Within HSE06, an orthorhombic Cs₂PdSb₂(010) slab [Cmcm] (22.6 Å film) is found to have an electron affinity (EA) of 1.3 eV. a tetragonal Ge₂Ir₂La(100) slab [P4/nmm] (6.4 Å film) was studied in optB88-vdW (remark: doubtful: it includes the strain energy of another functional's geometry), where its γ_surf equals 1.4 J m-2. Substitutional Se on the P site (5-fold site) in orthorhombic Ca₂Ni₄P₃Zn [C222] (1 in 9) was studied in r2SCAN+SOC (remark: doubtful: it includes the strain energy of another functional's geometry), where its substitutional energy equals 0.1 eV. a tetragonal C₂N₂Nb₃Ti(100) slab [I4/mmm] (10.9 Å film) was studied in r2SCAN, where its calculated band-gap energy equals 0.0 eV. a rhombohedral AgAlCu₅Pt(112̄0) slab [R3m] (10.4 Å film) was studied in r2SCAN, where its work function equals 4.8 eV. Within r2SCAN, trigonal CdPb₅S₆ [P3̄m1] is found to have a lattice constant a of 4.160 Å and a unit cell dimension c of 20.41 Å. Within PBEsol, monoclinic MnSe₃Sn₄Te₂ [Cm] is found to have a heat of formation of -0.3 eV/atom. a cubic CoNiZnZr(110) slab [F4̄3m] (4.2 Å film) was studied in r2SCAN, where its work function equals 3.7 eV. A two-dimensional structure of orthorhombic ISbZn [Cmcm] (1 layer) was studied in PET-OMAD-S+D3(BJ) (machine-learned potential), where its cleavage energy E_cl equals 0.4 J m-2. tetragonal Mg₂Rh₃W [P4/mmm] was studied in BEEF-vdW, where its DOS within ~0.4 eV of E_F equals 0.662 states/eV per atom. P substituting for C (site 2 of 2) in W4C3 [I4/mmm] (1 in 15) was studied in HSE06, where its substitutional energy equals 1.9 eV. The (100) surface of MgZnO2 [Pmmn] (9.0 Å film) was studied in HSE06, where its electron affinity (EA) equals 3.5 eV. Within PBEsol, tetragonal SiTi₂ [I4/mcm] is found to have a heat of formation of -0.7 eV/atom. a monoclinic Au₂NiSn₄(001) slab [C2/m] (11.5 Å film) was studied in GAM (remark: doubtful: it includes the strain energy of another functional's geometry), where its γ_surf equals 0.3 J m-2. an orthorhombic AsHfRh(001) slab [Pnma] (11.3 Å film) was studied in r2SCAN, where its γ_surf equals 2.1 J m-2. Within r2SCAN, orthorhombic Bi₃O₂SbSr₈ [Amm2] is found to have an electron effective mass m* of 0.23 m0. Within HSE06, an orthorhombic GeIn₅(100) slab [Cmmm] (10.6 Å film) (remark: doubtful: it includes the strain energy of another functional's geometry) is found to have a γ_surf of 0.3 J m-2. Within SOGGA, a neutral P vacancy (site 2 of 3) in rhombohedral Ga₈P₅Sb₃ [R3] (32-atom cell, from the pure elements) (remark: doubtful: it includes the strain energy of another functional's geometry) is found to have a formation energy of 1.2 eV. A neutral Ta vacancy (site 1 of 3) in trigonal C₆NbTa₃Ti₂ [P3m1] (48-atom cell, from the pure elements) was studied in r2SCAN-L (remark: doubtful: it includes the strain energy of another functional's geometry), where its formation energy equals 3.8 eV. Within PBEsol, trigonal CN₃Nb₃W [P3m1] is found to have a lowest zone-centre optic mode frequency (negative when imaginary) of 124.1 1/cm. Within r2SCAN, substitutional Pb on the Sn site in monoclinic Cd₂PSb₃Sn₂ [C2] (1 in 8) is found to have a lattice constant a of 14.06 Å, a b lattice parameter of 6.461 Å, a unit cell dimension c of 6.393 Å, a mean dopant-site bond length (CN = 4) of 2.843 Å and a ΔV/V (per-atom volumes) of 0.727 %. Substitutional Pd on the Pt site in hexagonal In₂Pt₃ [P6₃/mmc] (1 in 24) was studied in r2SCAN, where its substitutional energy equals 0.0 eV. Zn substituting for Pt in Hf2MoPt [Fm-3m] (1 in 8) was studied in optB86b-vdW (remark: doubtful: it includes the strain energy of another functional's geometry), where its substitutional energy equals 2.0 eV. a tetragonal Fe₄P₂Sc(001) slab [P4₂/mnm] (5.3 Å film) was studied in PBEsol, where its DOS within ~0.2 eV of E_F equals 1.027 states/eV per atom, its electron spin polarization in an energy window around E_F equals -21.63 % and its largest atomic spin magnetic moment equals 2.024 Bohr magnetons.